Computed values

compound, theory, remark, result
Pd/Ta(110) (single adatom), r²SCAN+rVV10, -, "shortest interatomic distance to Ta at the equilibrium adsorption site (lowest in energy) 2.56 Å; height h at the preferred adsorption site, above the top atom of the clean surface 1.90 Å; net Bader charge at the lowest-energy adsorption site -0.80 e; absolute value of the Hirshfeld-projected spin moment on the adatom, most stable site 0.00 μB"
"isolated Cl atom adsorbed on a bare, distorted cubic TaN(100) slab", rev-vdW-DF2, "a soft, vacancy-free slab, unlike the real crystal", "nearest-neighbor Ta distance at the saddle point of the minimum-barrier hop 2.72 Å; transition-state height above the clean surface's topmost atom, for the lowest-barrier hop 1.84 Å; q_Bader at the saddle point of the easiest hop -0.66 e; Hirshfeld spin moment (absolute value) of the diffusing adatom at the top of the lowest hopping barrier 0.00 μB"